Simulation summary

Cd2SnGeP2Sb2 in C2, on the lattice of Cd2SnGeP2As2
functional: Hartree-Fock
calculated minimum direct band gap: 5.760 eV

Li2Ta2Se3S in P3m1
functional: hybrid DFT (HSE06)
calculated minimum direct band gap: 1.678 eV

NaNbO2 in P-6m2
functional: HISS+SOC
calculated minimum direct band gap: 2.859 eV
mh* (harmonic average over directions): 0.696 m_0
Voigt–Reuss–Hill shear modulus: 91.11 GPa
VRH Young's modulus: 231.4 GPa
elastic modulus C11: 419.1 GPa
elastic modulus C12: 122.9 GPa

Ge2ZrTiO6 in Pm, on the lattice of Ge2HfZrO6
functional: SOGGA11-X
calculated minimum direct band gap: 5.706 eV

InAlO3 in R3c, -1.5% biaxial strain in the (0001) plane
functional: hybrid DFT (HSE06)
calculated minimum direct band gap: 4.284 eV
mh* (harmonic average over directions): 2.197 m_0

C7H8Se in P21, at 1 GPa
functional: DD-r2SCANH
calculated minimum direct band gap: 5.446 eV

AsS2 in C2/m
functional: HSE06+D3(BJ)
calculated minimum direct band gap: 1.748 eV

ordered MgS0.2Te0.8 in Imm2
functional: TASK
calculated minimum direct band gap: 3.882 eV